First-principles data

With LAK on r2SCAN geometries, we obtain for an O atom (neighbours Ga at 1.85 Å (which has 4 O), Ga at 1.88 Å (4 O), In at 2.23 Å (5 O); 2.75 Å from the defect) at interstitial H (charge -1; as H on metal; nearest metals In at 1.7 Å, Ga at 2.7 Å, Zn at 3.0 Å, Zn at 3.3 Å and Ga at 3.5 Å) in amorphous InGaZnO4 of low density (5.24 g/cm³) (remark: such values missed their lab check; a learned potential made the glass; usually not the lowest form at this charge) a ¹⁷O C_Q of 5.29 MHz and an EFG asymmetry parameter η of 0.66.